First-principles data

[r2SCAN meta-GGA] tetragonal molybdenum disilicide (space group No. 139), free-standing 0.77 nm diameter [001] nanowire, longitudinal transport at 300 K, one 27-atom Mo9Si18 unit per period, from projections onto atom-centered spheres: proportion of the total ballistic conductance G_bal on atoms with reduced coordination = 95.0 %